DFT results

Calculations on the (11-20) facet of NiAs-type MnTe (6.3 Å thick film) with GGA-PBEsol (remark: not the ground state; doubtful: it includes the strain energy of another functional's geometry) yield a γ_surf of 0.71 J m-2. With SevenNet-0 (machine-learned potential), we obtain for the (11-20) facet of ordered Ta0.5Nb0.5C in P-6m2 (6.0 Å thick film) a γ_surf of 2.40 J m-2. With PET-OMat-S (machine-learned potential), we obtain for the (110) facet of NiCo2Ti3Si3 in Amm2 (3.5 Å thick film) a γ_surf of 2.22 J m-2. Calculations on the (100) surface of rutile SnO2 in P42/mnm (11.9 Å film) with GGA-PBEsol yield a γ_surf of 1.28 J m-2. With GGA-PBE, we obtain for the (11-20) facet of ordered Cd0.5Zn0.5S in P3m1 (3.9 Å thick film) a γ_surf of 0.24 J m-2. Calculations on the (11-20) surface of NbTiN2 in P3m1 (9.6 Å film) with r²SCAN (remark: doubtful: it includes the strain energy of another functional's geometry) yield a γ_surf of 1.31 J m-2. With DFT-LDA, we obtain for the (001) facet of Sn4Pt in Ccce (12.7 Å thick film) a γ_surf of 0.87 J m-2. Calculations on the (110) facet of rutile (TiO2) (13.0 Å thick film) with PBE+U (remark: doubtful: it includes the strain energy of another functional's geometry) yield a γ_surf of 0.69 J m-2. Experiment gives TiO2 (rutile, P42/mnm) a mean surface energy of 2.2 J/m² (anhydrous surface). Calculations on the (110) facet of CsCl-type MnNi (8.1 Å thick film) with GGA-PBEsol yield a γ_surf of 2.00 J m-2. With r²SCAN, we obtain for the (001) facet of B1 YN (7.3 Å thick film) a γ_surf of 1.16 J m-2. Calculations on the (11-20) surface of SrCdF4 in R-3m (5.9 Å film) with GGA-PBEsol yield a γ_surf of 0.54 J m-2. Calculations on the (001) facet of rock-salt BaSe (10.0 Å thick film) with SevenNet-0 (machine-learned potential) yield a γ_surf of 0.24 J m-2. Calculations on the (010) facet of ZrWSi2 in Pmc21 (5.0 Å thick film) with r2SCAN+SOC (remark: doubtful: it includes the strain energy of another functional's geometry) yield a γ_surf of 1.96 J m-2. Calculations on the (10-10) facet of wurtzite CdTe in P63mc (12.1 Å thick film) with PBEsol+D3(BJ) (remark: doubtful: it includes the strain energy of another functional's geometry) yield a γ_surf of 0.41 J m-2. Calculations on the (010) facet of ordered Ga0.5Al0.5P0.75As0.25 in Cm (9.8 Å thick film) with WC (remark: doubtful: it includes the strain energy of another functional's geometry) yield a γ_surf of 0.81 J m-2. Calculations on the (100) surface of TiSi in Cmmm (10.8 Å film) with r2SCAN+rVV10 yield a γ_surf of 1.81 J m-2. Calculations on the (010) surface of InI in Cmcm (18.7 Å film) with PBE+SOC yield a γ_surf of 0.05 J m-2. With GGA-PBE, we obtain for the (110) facet of zinc-blende GaP (13.5 Å thick film) a γ_surf of 0.74 J m-2. When it is measured, the surface energy is 1.9 J/m² (zinc-blende, (110) face). Calculations on the (11-20) facet of ordered Cd0.5Hg0.5Se in P3m1 (6.6 Å thick film) with GGA-PBE yield a γ_surf of 0.18 J m-2. Calculations on the (100) facet of GeSe2 in Fdd2 (6.9 Å thick film) with revTPSS (remark: doubtful: it includes the strain energy of another functional's geometry) yield a γ_surf of 0.28 J m-2. With GGA-PBEsol, we obtain for the (11-20) facet of WC-type TaC (4.5 Å thick film) a γ_surf of 2.93 J m-2. As measured, TaC (phase not stated) has a mean surface energy of 1.29 J/m² (1373 K). Calculations on the (11-20) surface of MgCu3 in R-3m (8.1 Å film) with EAM (force field) yield a γ_surf of 0.88 J m-2. Calculations on the (11-20) facet of Nb2TaHfN4 in P3m1 (6.0 Å thick film) with GGA-PBEsol (remark: doubtful: it includes the strain energy of another functional's geometry) yield a γ_surf of 2.90 J m-2. Calculations on the (001) facet of Zn2MgO3 in Immm (4.5 Å thick film) with GGA-PBE yield a γ_surf of 1.95 J m-2. Calculations on the (111) facet of bcc In (7.7 Å thick film) with GGA-PBE yield a γ_surf of 0.31 J m-2. Measurements on In (I4/mmm) find a mean surface energy of 0.63 J/m² (generally measured just below the melting point). Calculations on the (110) facet of NiW in P4/mmm (7.5 Å thick film) with GGA-PBEsol yield a γ_surf of 3.02 J m-2. With r²SCAN, we obtain for the (100) facet of α-YC2 (5.4 Å thick film) a γ_surf of 1.37 J m-2. Calculations on the (110) facet of Ir2MgSi in Fm-3m (8.4 Å thick film) with SevenNet-l3i5 (machine-learned potential) yield a γ_surf of 1.08 J m-2. With PW91, we obtain for the (11-20) surface of Ti4SiPd in P-6m2 (6.7 Å film) a γ_surf of 1.97 J m-2. With RPBE, we obtain for the (001) facet of Co2C in Pnnm (5.7 Å thick film) (remark: doubtful: it includes the strain energy of another functional's geometry) a γ_surf of 3.09 J m-2. Calculations on the (110) facet of MgNi in Pm-3m (6.4 Å thick film) with GGA-PBEsol yield a γ_surf of 1.42 J m-2. With PET-OMat-S (machine-learned potential), we obtain for the (11-20) surface of Pb5S3SeTe in R3m (4.3 Å film) a γ_surf of 0.17 J m-2.